{"compound": "Sn2Te2SeS", "space_group": "Pm, No. 6", "method": "r²SCAN", "ρ [g/cm^3]": 5.565, "average nearest-neighbor distance [Å]": 2.757, "lattice parameter a [Å]": 6.664, "lattice parameter b [Å]": 3.955, "c [Å]": 6.834, "β angle of the conventional unit cell [deg]": 90.03}
{"compound": "Pb2SnSe2Te", "space_group": "P-3m1", "system": "+4.5% biaxial strain in the (10-10) plane", "method": "r²SCAN", "remark": "without LO-TO splitting", "maximum zone-center phonon frequency (no LO-TO splitting) [cm^-1]": 134}
{"compound": "SnGe", "space_group": "P3m1, No. 156", "system": "at 4.5 gigapascals", "method": "WC", "mean density of states in a window of roughly ±0.2 eV centred on EF [states/eV per atom]": 0.146}
{"compound": "AlZn2Sr2", "space_group": "Immm, No. 71", "method": "MS-B86bl", "mean density of states in a window of roughly ±0.2 eV centred on EF [states/eV per atom]": 0.574}